First-principles data

According to HSE06, orthorhombic Na2ReH9 [Pnma] has a calculated least direct gap of 6.28 eV, a calculated band gap with spin-orbit coupling of 6.11 eV and a calculated least direct gap with spin-orbit coupling of 6.12 eV. At the HSE06 level, monoclinic Ba3IrO6 [C2/m] shows a calculated least direct gap of 2.05 eV. According to HSE06, orthorhombic LiTbO2 [Pnma] (remark: 4f levels left out) has a calculated least direct gap of 6.25 eV. According to HSE06, cubic RbZnF3 has a calculated least direct gap of 7.69 eV and a calculated band gap with spin-orbit coupling of 6.35 eV. At the HSE06 level, monoclinic TaOBrCl2 [C2/m] shows a calculated least direct gap of 3.79 eV, a calculated band gap with spin-orbit coupling of 3.70 eV and a calculated least direct gap with spin-orbit coupling of 3.70 eV. At the r²SCAN level, BaSr2OsO6(O2) [P2/m] shows a calculated least direct gap of 0.43 eV and a calculated band gap with spin-orbit coupling of 0.35 eV. At the HSE06 level, monoclinic YbReN3 [C2/c] shows a calculated least direct gap of 0.81 eV, a calculated band gap with spin-orbit coupling of 0.33 eV and a calculated least direct gap with spin-orbit coupling of 0.36 eV. At the r²SCAN+U level, Ca2ScWO6 [P21/c] shows a calculated least direct gap of 1.22 eV and a calculated band gap with spin-orbit coupling of 1.04 eV. According to HSE06, rhombohedral RbCeIn2Cl6 [R3] has a calculated least direct gap of 4.49 eV. At the HSE06 level, rhombohedral CsICl2 [R-3m] shows a calculated least direct gap of 3.59 eV, a calculated band gap with spin-orbit coupling of 3.17 eV and a calculated least direct gap with spin-orbit coupling of 3.40 eV. According to HSE06, monoclinic CsBaRhO3 [C2/m] has a calculated least direct gap of 2.02 eV. According to HSE06, orthorhombic Ca2NiCoN2 [Pmmm] has a calculated least direct gap of 0.82 eV. According to HSE06, TlRuBrCl6 [P1] has a calculated least direct gap of 1.69 eV. According to HSE06, rhombohedral LiTlCa2Cl6 [R3] has a calculated least direct gap of 5.20 eV, a calculated band gap with spin-orbit coupling of 4.95 eV and a calculated least direct gap with spin-orbit coupling of 4.95 eV. At the HSE06 level, Cs3Sr2Br2Cl5 [I4/mmm] shows a calculated least direct gap of 5.87 eV, a calculated band gap with spin-orbit coupling of 5.71 eV and a calculated least direct gap with spin-orbit coupling of 5.71 eV. According to HSE06, NiH2I2 [C2/m] has a calculated least direct gap of 2.56 eV and a calculated band gap with spin-orbit coupling of 2.36 eV. At the r²SCAN+U level, tetragonal Sr3Cu2O4F2 [I4/mmm] shows a calculated least direct gap of 1.90 eV. According to GW (G0W0 from r²SCAN), rhombohedral Zn2Sc2O5 [R3m] has a calculated least direct gap of 4.68 eV, a quasiparticle weight at valence top of 0.77, a quasiparticle weight at conduction bottom of 0.83, a calculated band gap with spin-orbit coupling of 4.67 eV and a calculated least direct gap with spin-orbit coupling of 4.67 eV. According to HSE06, monoclinic C32H32N2O4Zn [C2] has a calculated least direct gap of 2.97 eV and a calculated band gap with spin-orbit coupling of 2.92 eV. According to r²SCAN+rVV10, rhombohedral KPaSb2 [R-3m] has a calculated least direct gap of 1.04 eV and a calculated band gap with spin-orbit coupling of 0.85 eV. According to HSE06, Bi12RuO20 [I23] has a calculated least direct gap of 2.08 eV, a calculated band gap with spin-orbit coupling of 1.76 eV and a calculated least direct gap with spin-orbit coupling of 1.78 eV. At the HSE06 level, rhombohedral SrGa2P2 [R-3m] shows a calculated least direct gap of 0.96 eV and a calculated band gap with spin-orbit coupling of 0.56 eV. According to HSE06, trigonal Hg3GeS2F6 [P-3m1] has a calculated least direct gap of 4.56 eV, a calculated band gap with spin-orbit coupling of 4.24 eV and a calculated least direct gap with spin-orbit coupling of 4.58 eV. According to HSE06, La2H2TeSe [P-3m1] has a calculated least direct gap of 2.64 eV, a calculated band gap with spin-orbit coupling of 2.40 eV and a calculated least direct gap with spin-orbit coupling of 2.40 eV. According to HSE06, rhombohedral CdCrF6 [R-3] has a calculated least direct gap of 3.20 eV. According to r²SCAN+U, monoclinic RbCrMoF6 [C2/c] has a calculated least direct gap of 2.24 eV. At the HSE06 level, monoclinic In2Nb3F9 [C2/m] shows a calculated least direct gap of 2.06 eV and a calculated band gap with spin-orbit coupling of 2.01 eV. According to HSE06, cubic BaHfF6 [Fm-3m] has a calculated least direct gap of 9.11 eV, a calculated band gap with spin-orbit coupling of 9.10 eV and a calculated least direct gap with spin-orbit coupling of 9.10 eV. According to HSE06, orthorhombic La3AsSe6 [Cmc2_1] has a calculated least direct gap of 2.27 eV and a calculated band gap with spin-orbit coupling of 2.01 eV. According to r²SCAN, rhombohedral Cu4Hf7S16 [R3m] has a calculated least direct gap of 0.55 eV and a calculated band gap with spin-orbit coupling of 0.54 eV. At the HSE06 level, orthorhombic RbMgCrF6 [Imma] shows a calculated least direct gap of 5.15 eV. According to r²SCAN+rVV10, cubic C14H24Cl12MnN8Nb6 [Fm-3m] has a calculated least direct gap of 0.92 eV.